DFT results

compound & space group & case & theory & remark & nearest-neighbour distance of Sc in the bulk, charge state -1 [angstrom] & Lowdin charge of Sc, bulk defect in charge state -1 [e] \\
\hline
silicon carbide (SiC) & F-43m & substitutional Sc on the Si site at the C core of the Lomer edge dislocation, Burgers vector 1/2⟨110⟩, line along ⟨110⟩, glide plane (001), core structure: 5/7 ring, one defect per 12.3 Å of line & r2SCAN meta-GGA & the crystal between the cell's cores is strongly sheared & 2.10 & 1.04 \\